Crystal & Space group & System & Functional & Enthalpy of formation [eV atom⁻¹] & measured \\
\hline
calcium cyanamide & R$\bar{3}$m & - & r2SCAN+rVV10 & -1.06 & formation enthalpy = -352 kJ/mol (298 K) \\
HfMoB$_4$ & Immm & - & r²SCAN & -0.69 & - \\
chromium germanium carbide & Cmcm & - & r²SCAN & 0.11 & - \\
Zr$_2$GePS$_2$ & P$\bar{4}$m2 & - & r²SCAN & -1.36 & - \\
B$_7$O$_2$N$_5$F$_2$ & P2$_1$ & - & r2SCAN+rVV10 & -1.90 & - \\
AgCu2O4 & C2/m & - & r2SCANh & -0.36 & - \\
MgTl$_2$SiP$_4$ & I$\bar{4}$2m & - & r²SCAN & -0.18 & - \\
TaWB & P3m1 & - & r²SCAN & -0.34 & - \\
Ba$_6$Sc$_2$Te$_3$O$_{18}$ & Immm & - & r²SCAN & -2.63 & - \\
CaW$_4$Ru$_{45}$Os$_6$ & P$\bar{6}$m2 & - & r²SCAN & 0.02 & - \\
Th8GeSi7 & Cm & - & r²SCAN & -0.72 & - \\
KWO$_3$ & P6$_3$/mmc & - & r2SCAN+rVV10 & -2.32 & - \\
Na$_2$PtSe$_2$ & Cmc2$_1$ & - & r²SCAN & -0.97 & - \\
GaOF & I-42d & no spin & r2SCAN+rVV10 & -2.48 & - \\
RbNa2Tl2In2I7 & I4/mmm & - & r²SCAN & -1.01 & - \\
ZnBeTe2 & Pna21 & - & r²SCAN & -0.51 & - \\